First-principles data

monoclinic TeSe5 in C2, No. 5, (100) surface plane, 10.5 Å thick
functional: LDA
CBM depth below vacuum: 5.15 eV

trigonal Sr3SSe2 in P-3m1, No. 164, (11-20) surface plane, 10.8 Å thick
functional: LDA
CBM depth below vacuum: 2.10 eV

SnGeSe4 in P21/m, sheet, 1 layer
functional: BEEF-vdW
CBM depth below vacuum: 5.70 eV

monoclinic Pb7S3Se4 in C2/m, No. 12, (110) surface plane, 8.3 Å thick
functional: LDA
CBM depth below vacuum: 4.03 eV